Computed values

quartz (SiO$_2$) (P3$_2$21), fluorine–phosphorus complex ($\mathrm{F_{O}}$–$\mathrm{P_{Si}}$), charge -1, spin 1/2, about C1 symmetry, nucleus: O with 1 Si at 1.61 Å and 1 P at 1.62 Å, 1.62 Å from the atom with the most spin by PBEsol on HSE06 geometries (remark: this charge is never the stable one) => isotropic part of the ¹⁷O hyperfine tensor -5.02 MHz, oxygen-17 anisotropic hyperfine constant b, defined by A∥ = a + 2b -3.72 MHz, ¹⁷O quadrupolar coupling constant C$_Q$ -6.97 MHz, spin density integrated over the atom's Voronoi cell 0.029 electrons
monoclinic HfO$_2$ (P2$_1$/c), chromium-for-hafnium substitution, charge -2, spin 2, about C1 symmetry, nucleus: O with 2 Hf at 1.97 to 2.08 Å and 1 Cr at 1.98 Å, 1.98 Å from the atom with the most spin by DD-PBE0 on HSE06 geometries => isotropic part of the ¹⁷O hyperfine tensor 0.51 MHz, oxygen-17 anisotropic hyperfine constant b, defined by A∥ = a + 2b 0.65 MHz, ¹⁷O quadrupolar coupling constant C$_Q$ 0.92 MHz, spin density integrated over the atom's Voronoi cell 0.043 electrons